First-principles data

Task: estimate the PET-OMat-S (machine-learned potential) result for IrCo7 in Fm-3m, cubic (on the lattice of IrRh7) (remark: without LO-TO splitting).
Answer: top optical phonon 119 cm-1